Crystal; System; Method; Remark; Result
the reaction SiH4* + Cl* → SiH3* + HCl* on Si-terminated tetragonal MoSi2(112) precovered with 4.8 Cl per nm²; 1.24 nm² cell; harmonic transition-state theory on optB88-vdW//rev-vdW-DF2; "the same calculation in rev-vdW-DF2 missed its lab check on clean surfaces' barriers; the surface itself rearranges; the layer rearranges into a higher form than its reference, and a lower one may exist"; "log10(kf/s⁻¹) at 200 °C, per site at unit coverages -3.0; log10(kf/s⁻¹) at 300 °C, per site at unit coverages -0.4; log10(kf/s⁻¹) at 400 °C, per site at unit coverages 1.5; log10 kb (s⁻¹ per site, unit coverages) at 300 °C 5.0"
MgAl2O4 spinel; interstitial Ti atom; HSE; "a lower state may be missing; this method missed its lab check on levels"; "ZPL energy for hole capture by the +2 charge state 4.19 eV; Franck–Condon shift for hole capture at charge +2 1.39 eV; average vibrational quantum for hole capture by a center of charge +2 86 meV; Huang–Rhys factor (lower bound) for hole capture in the +2 charge state 16.1; classical barrier for nonradiative hole capture in charge state +2 1.41 eV; photoluminescence peak energy for radiative recombination of a valence-band hole with the defect in charge state +2 2.80 eV"
the reaction Ru(cymene)(tmm)* → Ru(cyclo[C(CH(CH3)2)CHCHC(CH2)CHCH])(tmm)* + H* on Ru(0001) precovered with 5.0 O per nm²; 1.59 nm² cell, cymene: p-cymene, tmm: trimethylenemethane; rev-vdW-DF2; -; "C–H distance in the transition state, breaking bond 1.44 Å; rigid-slab imaginary frequency at the first-order saddle point, given as a positive number 845 cm⁻¹; net atomic Bader charges summed over the adsorbate in the transition state 0.04 e; ΔE_ZPE‡ for the forward reaction -0.20 eV"
wurtzite AlN; complex formed by Si replacing Al and Li replacing Al, charge -1, atom: N with 1 Si at 1.70 Å, 2 Al at 1.86 to 1.87 Å and 1 Li at 2.10 Å, 1.7 Å from the defect; r²SCAN; -; "N Bader charge q (ground state) -2.34 e; change in N Bader charge relative to the perfect crystal 0.06 e"
amorphous Ga-Zn-O with Ga:Zn = 1:2; "Zn atom (bonded to 5 O; 3.95 Å from the defect) at interstitial H (charge +1; as a hydroxyl; nearest metals Zn at 2.2 Å, Ga at 2.5 Å, Zn at 2.5 Å, Zn at 2.9 Å and Ga at 3.0 Å)"; r²SCAN; "such values missed their lab check; a learned potential made the glass"; "electric quadrupole interaction constant C_Q(⁶⁷Zn) -18.5 MHz; EFG tensor asymmetry 0.80"
the reaction CH2N* → CH2* + N* on Al/Cu-terminated θ-CuAl2(101); -; harmonic transition-state theory on RPBE//rev-vdW-DF2; -; "log₁₀ of the forward rate constant kf (s⁻¹) at 200 °C 1.4; log₁₀ of the forward rate constant kf (s⁻¹) at 300 °C 3.6; log₁₀ of the forward rate constant kf (s⁻¹) at 400 °C 5.1"
reactant-side complex (gas-phase oxidative addition, MoBr4 + CH3CH2I → Mo(C2H5)Br4I); triplet; ωB97M-V//ωB97X-D3(BJ); not checked against measurements; H − H(separated reactants) at 298 K -32.5 kJ/mol
amorphous In-Ga oxide (In:Ga = 1:2); "O atom (neighbours Ga at 2.02 Å (which has 4 O), In at 2.10 Å (5 O), Ga at 2.20 Å (5 O), In at 2.23 Å (5 O); 2.4 Å from the defect) at an O vacancy (charge 0; the missing O was bonded to 3 In and 1 Ga; nearest metals Ga at 1.8 Å, In at 2.0 Å, In at 2.0 Å, In at 2.8 Å and In at 3.6 Å)"; HSE06 ΔSCF on r²SCAN geometries; "not checked against measurements; a learned potential made the glass"; O 1s XPS binding energy shift vs. the mean over O atoms in the defect-free film 0.23 eV